Simulation summary

Compound & Symmetry & System & Theory & Result \\
\hline
orthorhombic YPaOs & Pnma, No. 62 & - & DFT (r2SCAN) & magnetic moment 0.00 μB/atom \\
NiSnSb2S6 & C2/m & - & r2SCAN+rVV10 & formation energy -0.39 eV per atom \\
orthorhombic HBO$_{2}$ & P2$_{1}$2$_{1}$2$_{1}$, No. 19 & - & DFT (r2SCAN) & magnetic moment 0.00 μB/atom \\
Cs4Na2Cu4CoAlF24 & P1 & - & r2SCAN+U & formation energy -2.48 eV per atom \\
SrMnO2 & P3m1 & - & r2SCAN+U & incompressibility 93 GPa \\
trigonal AlF & P3, No. 143 & - & DFT (r2SCAN) & formation energy -2.51 eV per atom \\
orthorhombic La$_{3}$Ga$_{2}$P & Cmmm, No. 65 & - & SCAN & formation energy -1.02 eV per atom \\
triclinic Y$_{2}$BiO$_{5}$ & P1, No. 1 & - & r2SCAN+rVV10 & calculated E$_{gap}$ 1.34 eV \\
orthorhombic Mo$_{6}$FeCo$_{2}$B$_{6}$ & Immm, No. 71 & double counting: fixed, bands: r2scan, kelvin: 600 & r2SCAN+DMFT at 600 K with a fixed double counting & proportion of states on the magnetic ions at the poorer edge of the DMFT band gap, defined as 0 if the gap is absent or set by a broad band 0.00 % \\
Ni3Fe5AlCr3O15N & Cm & - & r2SCANh & E$_{g}$ (r2SCANh) 2.14 eV; E$_{g}$,dir − E$_{g}$ (r2SCANh) 0.01 eV \\
tetragonal Ta$_{2}$O$_{5}$(CO$_{2}$) & I4/mcm, No. 140 & - & r2SCAN+rVV10 & calculated minimum vertical gap between the valence and conduction bands 3.13 eV \\
ScIrSbTe5 & C2/m & - & r2SCAN+rVV10 & atomic volume 28.7 Å³ per atom \\